With r²SCAN, we obtain for HfSi2N4 (#9) a calculated bandgap energy of 2.37 eV.
With PBEsol, we obtain for TiNbO4 (#65) (+1% uniaxial strain parallel to [001]) a calculated bandgap energy of 0.00 eV.
Calculations on V3GeN (#63) (10 GPa) with PBEsol yield a calculated bandgap energy of 0.00 eV.
Calculations on BaCdW2O8 (#82) with PBEsol yield a calculated bandgap energy of 2.71 eV.
With HSE06@PBE, we obtain for Rb5NaSe3 (#189) a calculated bandgap energy of 1.92 eV.
Calculations on NbW2MoSe8 (#156) ((0001) biaxial strain, ε = -1.2%) with GFN1-xTB (tight binding) yield a calculated bandgap energy of 0.00 eV.
Calculations on CaRuO2S (P4/mmm) with r²SCAN yield a calculated bandgap energy of 0.00 eV.
Calculations on ScPb2SbO6 (#123) (ordered P4/mmm structure with 33% unlike-atom pairs) with r2SCANh yield a calculated bandgap energy of 2.60 eV.